Crystal & System & Functional & Remark & Result \\
\hline
180-degree domain wall lying in (110) in ferroelectric Pca21 Hf0.5Zr0.5O2 & with the tetragonal pattern kept and the polar layers shifted by half a cell, cations ordered in planes that alternate along b & DFT-PBEsol & not checked against measurements; the cell's two walls differ & domain-wall energy 372.2 mJ/m²; barrier to translate the whole wall by one step with each O remaining in its original cation tetrahedron 28.3 mJ/m² \\
180-degree domain wall lying in (100) in ferroelectric Pca21 ZrO2 & with the tetragonal pattern reversed and the polar layers in register, strained across the polar axis by 0% along a and +1.5% along b & DFT-PBEsol & not checked against measurements & domain-wall energy 259.5 mJ/m²; domain-wall migration barrier for a one-step move of the whole wall, oxygen crossing the cation plane 21.9 mJ/m²; polarization change across the domain wall, with oxygen crossing the cation plane 134.2 μC/cm² \\